Simulation summary

V_O complex with 2 N replacing 2 neighboring O, near the a-HfO$_{2}$/a-In$_{2}$O$_{3}$ interface, 5.4 Å into the amorphous HfO2 from interface 1
functional: HISS
remark: one site in one model; a nearby site is lower; a lower state of another sort isn't counted; a lower structure may be missing; involves a charge at which two N have bonded as N2 or its anion; the defect moves or rebonds away from this site; an unsure charge correction; not checked against measurements
reaction energy of passivation referenced to N$_{2}$ and O$_{2}$ molecules (exothermic < 0), Fermi level at amorphous In$_{2}$O$_{3}$ mid-gap: 2.18 eV

indium gallium oxide (amorphous, 1 In per 5 Ga), O atom (bonded to 3 Ga at 1.85 to 1.95 Å), defect-free, quenched sample 3
functional: r²SCAN
remark: such values missed their lab check; a learned potential made the glass
¹⁷O quadrupole coupling C_Q (eQV_zz/h): 7.27 MHz
quadrupolar asymmetry parameter η$_{Q}$: 0.39

α-CaF$_{2}$, oxygen–lanthanum defect pair (O$_{F}$–La$_{Ca}$), charge 0, C3v symmetry
functional: RPBE at r2SCAN's lattice
O–La bond length at the defect: 2.176 angstrom

gas-phase dissociative ionization e⁻ + GaMe3(NHMe2) → GaMe3 + HNMe2⁺ + 2 e⁻
functional: CCSD(T)//ωB97X-D3(BJ)
remark: not checked against measurements
0 K thermochemical limit for the reaction: 9.23 eV

gallium zinc oxide (amorphous, 2 Ga per 1 Zn), O atom (neighbours Ga at 1.85 Å (which has 4 O), Ga at 1.87 Å (4 O), Ga at 2.20 Å (5 O), Zn at 2.28 Å (6 O)), defect-free, quenched sample 1, 1 eV broadening, energy scale calibrated to ZnO's measured peak
functional: r2SCAN with half a core hole
remark: such values missed their lab check; a learned potential made the glass
oxygen K-edge XAS onset (0.25 Mb cross-section threshold): 532.75 eV
normalized first moment of the O K-edge XAS spectrum over 528–548 eV: 539.05 eV
O K-edge absorption peak energy (single peak): 536.2 eV

bare Cu(111), C atom (bonded to 2 H, N and C) of intact adsorbed AlH3(NEtMe2), coverage 1.14 per nm²
functional: r2SCAN on r2SCAN+rVV10 geometries
remark: at best metastable, as a reacted form is lower; the hole is probably overscreened in this small cell
Bader charge on core-ionised C, counting the hole's positive charge: -0.77 e
increase in the adsorbate's Bader electron population with the core hole (an overestimate of the charge transfer): 0.46

tetragonal rutile SnO$_{2}$, vacancy–niobium defect pair (V$_{Sn}$–Nb$_{Sn}$), charge -2, spin 1/2, about C1 symmetry, nucleus: Nb with 6 O at 1.80 to 2.17 Å, part of the defect, 5.02 Å from the atom with the most spin
functional: HSE06
remark: transition-metal guests' couplings missed their lab check
isotropic hyperfine parameter a(⁹³Nb): -0.09 MHz
anisotropic hyperfine constant b of ⁹³Nb (A∥ = a + 2b): 0.15 MHz

dimer-reconstructed Si$_{0.5}$Ge$_{0.5}$(100) bearing OH on Si and H on Ge in all dimers, in an alternating left-right pattern along the row, C atom (in C5H13AlO; bonded to H, O and 2 C) of reacted AlMe2(OiPr) (turned into C5H14AlO2 (with OH from the slab, on Si)), coverage 0.82 per nm²
functional: r2SCAN ΔSCF on r2SCAN+rVV10 geometries
remark: not checked against measurements; one random arrangement of the alloy; other products may be lower; less sure, as electrons probably drifted into a level that the hole pulls down
shift in carbon 1s binding energy from that of carbon bonded to H, O and 2 C in an isolated AlMe2(OiPr) molecule: -0.87 eV
final-state relaxation contribution to the C 1s core-level shift, referenced to C bonded to H, O and 2 C in the free AlMe2(OiPr) molecule: -1.69 eV

reaction Al(CH3CH(CH2)CH3)2Cl* → Al(CH3CH(CH2)CH3)Cl* + CH3CH(CH2)CH3* on Al/Cu-terminated θ-CuAl2(101)
functional: rev-vdW-DF2
remark: this method missed its lab check
energy barrier for the surface reaction from the adsorbed initial state: 0.38 eV
transition-state energy relative to the gas-phase reactant: -1.16 eV

reaction HF* → F* + H* on Si-terminated tetragonal MoSi$_{2}$(112) precovered with 16.9 F per nm², 1.24 nm² cell
functional: optB88-vdW//rev-vdW-DF2
remark: the same calculation in rev-vdW-DF2 missed its lab check on clean surfaces' barriers; the surface itself rearranges; the layer has a lower arrangement that the search missed; the barrier may be too high, as the path starts above the reactants' lowest state; the layer rearranges into a higher form than its reference, and a lower one may exist; may include a further rebuilding of the surface
energy barrier for the surface reaction from the adsorbed initial state: 1.17 eV

reaction Co(acac)3* → Co(acac)2* + acac* on Co/Si-terminated CoSi(100) precovered with 14.1 Si per nm², 1.56 nm² cell, acac: acetylacetonate
functional: optB88-vdW//rev-vdW-DF2
remark: the same calculation in rev-vdW-DF2 missed its lab check on clean surfaces' barriers; the surface itself rearranges
energy barrier for the surface reaction from the adsorbed initial state: 0.16 eV

isolated Au adatom on Ru(0001) under 1.5% biaxial tensile strain
functional: RPBE
remark: the same calculation in r2SCAN+rVV10 missed its lab check on metal adatoms
E$_{ad}$, free-atom reference (negative for exothermic adsorption): -2.790 eV

AlRu (Pm$\bar{3}$m), Si_Ru at the unstable stacking fault (USF) of the [001](110) slip system
functional: RPBE on r2SCAN geometries
remark: not checked against measurements; the straight path's top, though a path that relaxes sideways is lower
E$_{seg}$ at the site nearest the fault plane, negative for binding: -0.072 eV
fault segregation energy on the r2SCAN ground-state site near the fault, not the most stable site in this method, negative means binding: -0.015 eV

gaseous NbMe2, name: dimethylniobium
functional: binary-encounter-Bethe (BEB) theory on G0W0 levels//ωB97X-D3(BJ)
remark: not checked against measurements
total ionisation cross section σ$_{ion}$ for 8 eV electrons: 0.342 Å²
total ionisation cross section σ$_{ion}$ for 10 eV electrons: 1.25 Å²
total ionisation cross section σ$_{ion}$ for 12 eV electrons: 2.50 Å²
total ionisation cross section σ$_{ion}$ for 15 eV electrons: 4.45 Å²
total ionisation cross section σ$_{ion}$ for 20 eV electrons: 7.58 Å²
total ionisation cross section σ$_{ion}$ for 30 eV electrons: 11.3 Å²

clean GaAs(111)A-(2×2) surface, neutral Se atom on As's site, 1.66 nm² cell
functional: rev-vdW-DF2//r2SCAN+rVV10
remark: r2SCAN+rVV10 missed its lab check; may include the trapping of the dopant's carrier
E$_{seg}$, 6th → 2nd atomic layer (3-fold site), negative if favorable: -0.37 eV
E$_{seg}$, 6th → 4th layer (negative if favorable): -0.09 eV

Re (P6$_{3}$/mmc), N at a vacancy trap site, vacancies in equilibrium, under 1 bar each of NH3 and H2, if no compound forms
functional: RPBE on rescaled r2SCAN geometries
remark: not checked against measurements
log10 of the nitrogen solubility (atoms per host atom) at 100 °C: -42.7
log10 of the nitrogen solubility (atoms per host atom) at 400 °C: -22.8
log10 of the nitrogen solubility (atoms per host atom) at 800 °C: -13.4

W(OH)Cl5 + H2O → W(OH)2Cl4 + HCl (gas-phase protonolysis)
functional: PBE0-D3(BJ)//ωB97X-D3(BJ)
remark: the same calculation in ωB97M-V missed its lab check on activation energies
Δ‡H at 298 K (singlet PES, referenced to separated reactants): 62.9 kJ/mol

polar orthorhombic (space group No. 29) Hf$_{0.5}$Zr$_{0.5}$O$_{2}$ co-substituted with Gd (6.25% of cation sites) and Ti (3.12% of cation sites) plus compensating O-site vacancies (1.56% of O sites), stress-free, one quasi-random Zr15Hf14Gd2TiO63 cell, single domain, axis 1 the long one and 3 along the polarization as counted from fluorite
functional: HSE06
remark: not checked against measurements; functionals disagree widely
effective thin-film piezoelectric constant d33,f, clamped in plane, along c: -6.08 pm/V

In-Ga-Zn oxide (amorphous, 2:1:2 metal atomic ratio), Ga atom (bonded to 4 O; 3.47 Å from the defect) at interstitial H (charge +1; as a hydroxyl; nearest metals Zn at 2.5 Å, Ga at 2.5 Å, Zn at 2.5 Å, In at 2.7 Å and In at 2.7 Å)
functional: HSE06 on r2SCAN geometries
remark: such values missed their lab check; a learned potential made the glass; includes a lasting rearrangement of the glass
C_Q (e²qQ/h) of ⁷¹Ga: 30.4 MHz

MoCl$_{5}$ on the bare (110) surface of rutile TiO$_{2}$, coverage 0.87 per nm², reacted: split into MoCl3 (on O and Ti) and 2 × Cl (on Ti), 2 Mo-Cl bonds opened
functional: r2SCAN+rVV10
remark: not checked against measurements; depends on the slab's thickness; other products may be lower
ΔE$_{ads}$, reactive, from the gas phase (exothermic < 0): -3.06 eV

reaction Al(hfac)Cl* → AlCl* + hfac* on Al/Cu-terminated η2-CuAl(001) (axes b < c < a), hfac: hexafluoroacetylacetonate
functional: harmonic transition-state theory on rev-vdW-DF2
remark: this method missed its lab check on barriers; the saddle has no imaginary mode on a rigid slab; the barrier may be too low, as DFT didn't follow the whole path
log10 of the forward rate constant in s⁻¹ at 200 °C: -4.5
log10 of the forward rate constant in s⁻¹ at 300 °C: -1.4
log10 of the forward rate constant in s⁻¹ at 400 °C: 0.9
log10 of the reverse rate coefficient in s⁻¹ per surface site at 300 °C, for unit coverages of the reacting species: 6.9

Mg substituting for S in free-standing monolayer 2H-WS$_{2}$
functional: rev-vdW-DF2
remark: such values missed their lab check
E(1-/0) - E$_{VBM}$: 1.61 eV
E$_{CBM}$ - E(1-/0): 0.25 eV
position of the 0/-1 defect transition level relative to E$_{vac}$: -4.32 eV

subsurface interstitial H under the Pt(111) surface, the most weakly bound atom of an adsorbed layer of 10.6 H atoms/nm² (5 per cell), with the others left on the surface, most stable site up to 2.15 Å deep
functional: BEEF-vdW on rescaled rev-vdW-DF2 geometries
remark: the same calculation in rev-vdW-DF2 missed its lab check on pure metals
ΔE vs. H(ads): 0.70 eV

CoSi2 (Fm-3m), added Rh atom, having taken the site of one Co, which it pushed off
functional: PBEsol + defect scattering theory
remark: not checked against measurements; less reliable, as a host atom has left its site
residual resistivity per atomic percent in the dilute limit: 9.76 μΩ cm per at.%

decomposition of surface-bound NH$_{2}$N to surface-bound NHN and hydrogen adatom on Ir(100)
functional: rev-vdW-DF2
d$_{TS}$(N-H), breaking bond: 1.43 angstrom
magnitude of the TS imaginary frequency with the slab atoms held fixed: 1099 1/cm
net Bader charge of the adsorbate at the transition state: -0.31 e
zero-point energy contribution to the forward activation barrier: -0.19 eV

gaseous PbBr2, name: lead dibromide
functional: binary-encounter-Bethe (BEB) theory on G0W0 levels//ωB97X-D3(BJ)
remark: this method missed its lab check; too low, as an outer core shell is left out
peak total electron-impact ionisation cross-section: 13.7 Å²

substitutional Si on the Al site at the RuAl(110)/Ti(0001) coincidence interface, one solute atom per 1.26 nm², matched at 10:18 surface cells, rotated by 5.3°, Ti strained by -2.2% and -4.2%
functional: r²SCAN
remark: not checked against measurements; an idealized interface, with no sites tried inside the Ti; a lower structure may exist; a lower, rearranged form isn't counted; the conductor would break within itself first
ΔE$_{seg}$ (substitutional in bulk RuAl → Ti fracture surface, negative means binding): 3.05 eV

Si$_{2}$N$_{2}$O (Cmc2$_{1}$), phosphorus replacing silicon (P$_{Si}$), net spin 0 μB at charge -1 and 1 μB at charge -2
functional: HSE06
remark: it has rearranged away from the named sites; one charge is never the lowest (negative U); from an extrapolated curve; such values missed their lab check
lattice relaxation energy in charge state -2, starting from the relaxed structure of charge state -1: 1.98 eV
mean number of phonons emitted (Huang–Rhys factor) on relaxing in charge state -2 from the charge -1 geometry: 67

ZnEt2 adsorbed on hydroxylated monoclinic ZrO2(-111), with 2.3 terminal OH, 2.3 bridging OH and 2.3 H2O per nm², coverage 0.75 per nm², intact
functional: r2SCAN+rVV10
shortest interfacial C-Zr bond, adsorbate C to substrate Zr: 2.72 angstrom
shortest interfacial H-Zr bond, adsorbate H to substrate Zr: 2.32 angstrom
shortest interfacial Zn-O bond, adsorbate Zn to substrate O: 2.12 angstrom
largest Zn-C bond length change upon adsorption: 0.133 angstrom

a Si dangling bond (backed by one Ge, one O and one Si) near the interface of SiO2 on Si0.5Ge0.5(001) strained to Si, 0.7 Å into the Si0.5Ge0.5 from interface 2, total charge -1, reaction: Si-H → bare Si + H in a nearby bond
functional: r²SCAN
remark: one path at one site in one model; more than one step, with one saddle converged; the products have a lower arrangement; only H's modes are counted, with one too many at the saddle; the same calculation in HSE06 missed its lab check
ZPE(TS) − ZPE(initial state), H isotope: -0.040 eV
change in forward barrier height due to zero-point energy, deuterated: -0.028 eV
zero-point shift of the backward barrier, protium: -0.012 eV
change in reverse barrier height due to zero-point energy, D case: -0.008 eV
zero-point energy correction to the reaction energy, with hydrogen: -0.028 eV
zero-point vibrational energy (ZPVE) correction to the energy of reaction, deuterium case: -0.020 eV

OH-terminated amorphous InGaZnO$_{4}$ (6.9 OH nm⁻²), band of the Si-Cl stretch of Cl bonded to Si (the lower in wavenumber of 2 such; one mode per cell) at the reacting site after the step O-Si(SiCl3)Cl2* + H2O → O-Si(SiCl3)Cl(OH)* + HCl (earlier: Si2Cl6 binds at O-H and loses Cl as HCl; SiCl3 = trichlorosilyl), 1.2 nm² cell
functional: PBEsol
remark: one small patch, and a learned potential made the glass; another conformer than in r2SCAN+rVV10; the product may have lower forms
average bond length for the stretching mode: 2.118 angstrom

h-BN (P6$_{3}$/mmc), hydrogen–magnesium defect pair (H$_{i}$–Mg$_{B}$), at the measured lattice, charge 0, atom: N with 1 H at 1.02 Å, 2 B at 1.45 Å and 1 Mg at 2.10 Å, 1.0 Å from the defect
functional: PBEsol ΔSCF on r2SCAN geometries
remark: such values missed their lab check
N 1s core-electron binding energy shift (ΔCEBE) relative to the pristine lattice: 0.38 eV